Task: estimate the DFT-PBEsol result for ScNiAl2 intermetallic (space group Cmcm).
Answer: net magnetic moment μ 0.00 μ_B/atom

Task: estimate the DFT-r2SCAN result for Al2(SeO4)3 (space group R-3).
Answer: high-frequency dielectric constant ε∞ (r2SCAN) 2.75

Task: estimate the DFT-r2SCAN result for 3R-CuRhO2.
Answer: formation energy from the elements -0.80 eV per atom

Task: estimate the r2SCAN with the coupling to phonons result for Tb4Se5 (terbium selenide) (space group I4/m).
Answer: electronic heat capacity coefficient calculated with r2SCAN, after any correction for spin-orbit interaction 9.69 mJ/(mol K²)

Q: What does DD-r2SCANH with spin-orbit coupling give for RbBiO2 (rubidium bismuth oxide) (space group C2/c)?
A: The Eg^dir − Eg (DD-r2SCANH) is 0.00 eV.

Task: estimate the HSE06+D3 result for CdInPS (space group R3m).
Answer: volume per atom 24.6 Å^3/atom

Q: What does r2SCANh give for LiBi3O6 (lithium bismuth oxide) (space group P21/c) (remark: without LO-TO splitting)?
A: The highest-frequency Γ mode without LO–TO splitting is 584 cm^-1.

Q: What does DFT-r2SCAN give for Mn5ZnGa4 (space group P4/mmm)?
A: The volume per atom is 14.1 Å^3/atom.